DFT results

Calculations on CuMgNi2Y3 (#59) with r2SCAN meta-GGA (remark: the magnetic order is undecided) yield a largest atomic moment of 0.20 μB, a magnetisation of 0.03 T, a size of the spin polarisation at Fermi level of 10 % and a lead of parallel spins over the best other order of 0.0 meV per magnetic atom.

Calculations on Gd3Y2Pt2Pb (I-42m) with r2SCAN meta-GGA (remark: the magnetic order is undecided) yield a largest atomic moment of 7.23 μB, a magnetisation of 1.30 T, a size of the spin polarisation at Fermi level of 1 % and a lead of parallel spins over the best other order of 3 meV per magnetic atom.

Calculations on S7Y3 (#229) with r2SCAN meta-GGA yield a largest atomic moment of 0.31 μB, a magnetisation of 0.08 T, a size of the spin polarisation at Fermi level of 64 % and a lead of parallel spins over the best other order of 17 meV per magnetic atom.

Calculations on TiCoGe (Pnma) with r2SCAN meta-GGA yield a largest atomic moment of 0.91 μB, a magnetisation of 0.24 T, a size of the spin polarisation at Fermi level of 7 % and a lead of parallel spins over the best other order of 6 meV per magnetic atom.

Calculations on Mg2Sc (#194) with r2SCAN meta-GGA (remark: the magnetic order is undecided) yield a largest atomic moment of 0.26 μB, a magnetisation of 0.00 T, a size of the spin polarisation at Fermi level of 0.0 % and a lead of parallel spins over the best other order of -2.4 meV per magnetic atom.

Calculations on Ca3Ni8Rh (R-3m) with r2SCAN meta-GGA yield a largest atomic moment of 0.59 μB, a magnetisation of 0.25 T, a size of the spin polarisation at Fermi level of 62 % and a lead of parallel spins over the best other order of 20 meV per magnetic atom.

With r2SCAN meta-GGA, we obtain for UOs2Si2 (I4/mmm) a largest atomic moment of 2.14 μB, a magnetisation of 0.00 T, a size of the spin polarisation at Fermi level of 0.0 % and a lead of parallel spins over the best other order of -5 meV per magnetic atom.

Calculations on LaScSi (P4/nmm) with DFT (PBE) yield a largest atomic moment of 0.28 μB, a magnetisation of 0.18 T, a size of the spin polarisation at Fermi level of 13 % and a lead of parallel spins over the best other order of 4 meV per magnetic atom.

Calculations on Ir2NpSi2 (#139) with r2SCAN meta-GGA (remark: the magnetic order is undecided) yield a largest atomic moment of 3.62 μB, a magnetisation of 0.00 T, a size of the spin polarisation at Fermi level of 0.0 % and a lead of parallel spins over the best other order of -2 meV per magnetic atom.

Calculations on CoNbP (#62) with r2SCAN meta-GGA yield a largest atomic moment of 0.74 μB, a magnetisation of 0.23 T, a size of the spin polarisation at Fermi level of 17 % and a lead of parallel spins over the best other order of 20 meV per magnetic atom.

With r2SCAN meta-GGA, we obtain for hexagonal gadolinium trichloride (remark: the magnetic order is undecided) a largest atomic moment of 6.98 μB, a magnetisation of 0.83 T and a lead of parallel spins over the best other order of 0.0 meV per magnetic atom. In experiments on it, the saturation magnetisation is 0.845 T (maximum (low-temperature limit) value).

Calculations on neptunium(VI) oxide (#12) with r2SCAN meta-GGA yield a largest atomic moment of 0.92 μB, a magnetisation of 0.00 T and a lead of parallel spins over the best other order of -13 meV per magnetic atom.

With r2SCAN meta-GGA, we obtain for InNi2Tb5 (#140) (remark: 4f moments left out; the magnetic order is undecided) a largest atomic moment of 0.02 μB, a magnetisation of 0.02 T, a size of the spin polarisation at Fermi level of 6 % and a lead of parallel spins over the best other order of 2 meV per magnetic atom.

Calculations on Ca2IrMnSi2 (#11) with r2SCAN meta-GGA yield a largest atomic moment of 3.80 μB, a magnetisation of 0.00 T, a size of the spin polarisation at Fermi level of 0.0 % and a lead of parallel spins over the best other order of -94 meV per magnetic atom.

With r2SCAN meta-GGA, we obtain for BaNiO5Y2 (#71) a largest atomic moment of 1.54 μB, a magnetisation of 0.00 T and a lead of parallel spins over the best other order of -87 meV per magnetic atom.

With r2SCAN meta-GGA, we obtain for Al2FeTe4 (#82) a largest atomic moment of 3.37 μB, a magnetisation of 0.00 T and a lead of parallel spins over the best other order of -5 meV per magnetic atom.